Simulation summary

With r2SCAN+rVV10 shifted to the HSE06 gap, we obtain for GdKS<sub>4</sub>Si in P2<sub>1</sub>, #4 a refractive index at long wavelengths of 2.15, an electronic permittivity of 4.62, a refractive index at 589 nm of 2.23, a birefringence at long wavelengths of 0.080, a birefringence at 589 nm of 0.096 and a Abbe number of 21.
Calculations on MoTa<sub>5</sub> in C2/m, #12 with r2SCAN meta-GGA yield a permittivity at 633 nm (ε1) of -0.93 and a permittivity at 633 nm (ε2) of 14.